Formula; Space group; Functional; Remark; Result
SrCa2P2 (strontium calcium phosphide); P-3m1; SevenNet-l3i5 (machine-learned potential); -; "elastic tensor component C44 30.89 GPa; Poisson's ratio νH in the Hill approximation 0.266; polycrystalline longitudinal sound velocity 5.048 km/s; vt (polycrystal) 2.849 km/s; ΘD (elastic) 307.9 K"
CuNiSn4; R-3m; DFT (PBEsol); without LO-TO splitting; highest optical phonon frequency at Γ 161 cm-1